Calculated properties

According to HSE06 on r2SCAN geometries, an O atom (bonded to 3 Ga; 3.14 Å from the defect) at an O vacancy holding one H (charge -1; as H on metal; the missing O was bonded to 2 In and 1 Zn; nearest metals In at 1.8 Å, In at 1.8 Å, Zn at 2.0 Å, Ga at 3.0 Å and Ga at 3.4 Å) in a-InGaZnO4 (cooling rate 3 K/ps) (remark: such values missed their lab check; a learned potential made the glass; metals trap two of the electrons, and in HSE06 such forms are almost never as stable as charge +1) has a ¹⁷O quadrupolar coupling constant C_Q of 6.45 MHz.